Zn$_5$Co (No. 65) / DFT-r2SCAN / calculated E$_g$: 0.0 eV